Within DD-PBE0 on HSE06 geometries, a defect pair of a gallium-on-aluminum substitution and a silicon-on-aluminum substitution (GaAl–SiAl) in θ-aluminum oxide (charge 0, spin 1/2, on the Al site with 4 O at a mean 1.77 Å and the Al site with 4 O at a mean 1.77 Å, about C1 symmetry, nucleus: Al with 6 O at 1.80 to 2.02 Å, 3.28 Å from the atom with the most spin) (remark: this charge is never the stable one; the isotropic part lacks core polarization) is found to have an a_iso(²⁷Al) of 67.6 MHz and a ²⁷Al anisotropic hyperfine constant b (A∥ = a + 2b) of 3.63 MHz.
Within r2SCAN on HSE06 geometries, Be on Al's site next to a vacancy of Al in wurtzite AlN [P63mc] (charge -1, spin 3/2, about Cs symmetry, nucleus: Al with 4 N at 1.87 to 1.91 Å, 1.87 Å from the atom with the most spin, mean of 2 alike) (remark: a state with opposed spins is lower; the ground state is unsure; the isotropic part lacks core polarization) is found to have an a_iso(²⁷Al) of -10.6 MHz and a ²⁷Al anisotropic hyperfine constant b (A∥ = a + 2b) of 0.25 MHz.